According to HSE06 hybrid DFT, tetragonal perovskite HfSrO₃ has a theoretical VBM–CBM gap of 5.57 eV. In the lab, HfSrO3 (cubic perovskite, Pm-3m) shows a band gap of 6.1 eV. At the HSE06 hybrid DFT level, GeSi₉ (I-4m2) shows a theoretical VBM–CBM gap of 1.11 eV. According to HSE06 hybrid DFT, a 2D sheet of GeSb₂Te₄ has a theoretical VBM–CBM gap of 0.97 eV. At the DFT (PBEsol) level, Sn₃Ge₄Si₃ (Cm) (+3% (11-20) biaxial strain) shows a theoretical VBM–CBM gap of 0.00 eV. At the DFT (PBEsol) level, Hf₄SiN₃ (P6₃/mmc) shows a theoretical VBM–CBM gap of 0.00 eV. At the DFT-LDA level, cubic perovskite CsGeI₃ shows a theoretical VBM–CBM gap of 0.36 eV. In experiments on CsGeI3 (R3m), the band gap is 1.6 eV. According to DFT (PBEsol), Mg₄GeSnO₈ (P3m1) has a theoretical VBM–CBM gap of 2.63 eV. At the PBE0@PBE level, GaBiO4 (P3121) shows a theoretical VBM–CBM gap of 3.11 eV.